Simulation summary

monoclinic Li2CuNpSe4 (space group P2/m) / r²SCAN / Cu–Se nearest-neighbor distance: 2.53 Å / Li–Se nearest-neighbor distance: 2.64 Å / Np–Se nearest-neighbor distance: 2.72 Å
Sr2NiZn3 (space group Pmm2) / r²SCAN / imaginary part of the dielectric constant due to interband transitions at 0.5 eV: 65 / imaginary part of the dielectric constant due to interband transitions at 0.75 eV: 29 / imaginary part of the dielectric constant due to interband transitions at 1 eV: 16 / imaginary part of the dielectric constant due to interband transitions at 1.25 eV: 21 / imaginary part of the dielectric constant due to interband transitions at 1.5 eV: 19 / imaginary part of the dielectric constant due to interband transitions at 2 eV: 11